Calculated properties

crystal, space group, theory, result
Sr3Ta2O8, R-3m, HSE06, median energy of the optical transitions 10.88 eV
rhombohedral HfZrTiS3Se3, R3, rev-vdW-DF2, median energy of the optical transitions 1.836 eV; energy of mixing from Zr2TiS3Se3 and Hf2TiS3Se3 in the R3 structure 0.112 meV/atom
ramsdellite-type titanium dioxide, -, mBJ, median energy of the optical transitions 6.610 eV
monoclinic ordered Ba0.5Ca0.5Al2O4, Pm, HSE06, median energy of the optical transitions 13.92 eV; energy of mixing from CaAl2O4 and BaAl2O4 in the P21/m structure 35.76 meV/atom
orthorhombic sodium thioarsenate, Pmn21, r2SCAN, median energy of the optical transitions 6.951 eV
zircon-type lutetium orthovanadate, I41/amd, HSE06, median energy of the optical transitions 9.264 eV
tetragonal Cs2TeCl4I2, I4/mmm, TASK, median energy of the optical transitions 5.619 eV
SnSSe, Pmc21, r2SCAN, median energy of the optical transitions 5.185 eV
orthorhombic Ca2MgTeS2, Immm, HSE06, median energy of the optical transitions 6.790 eV
monoclinic Mo3SiGe5, C2, HSE03, median energy of the optical transitions 2.603 eV
CaH4O2Br2, C2/m, MN15-L, median energy of the optical transitions 9.411 eV
orthorhombic Sn2ZnO3, Pmn21, DD-RSH-CAM, median energy of the optical transitions 5.449 eV
cubic barium stannate, -, PBEsol, median energy of the optical transitions 8.082 eV
orthorhombic zinc diarsenide, Pna21, TASK, median energy of the optical transitions 4.787 eV
triclinic Co3RhAs4P4, P1, HSE06, median energy of the optical transitions 3.902 eV; energy of mixing from RhAsP and CoAsP in the P21/c structure 16.16 meV/atom
monoclinic monocalcium aluminate, P21/m, PBEsol, median energy of the optical transitions 11.38 eV
Zn8S2TeSe5, Pm, HSE06, median energy of the optical transitions 6.574 eV
triclinic ordered AgBS0.5Se1.5, P1, r2SCAN, median energy of the optical transitions 5.367 eV
monoclinic ordered Sn2HgSe0.5STe1.5, Pm, GW (G0W0@r²SCAN), median energy of the optical transitions 2.524 eV
B2AsP, P-4m2, GW (G0W0@HSE06), median energy of the optical transitions 7.049 eV
tetragonal ordered Sn0.25Ge0.5Si0.25C, I-4, HSE12, median energy of the optical transitions 7.419 eV
triclinic Y5BiSc2O12, P1, HSE06, median energy of the optical transitions 9.366 eV
tetragonal iron trialuminide, P42/mnm, HSE06, median energy of the optical transitions 3.618 eV
hexagonal calcium monophosphide, P-62m, BEEF-vdW, median energy of the optical transitions 4.070 eV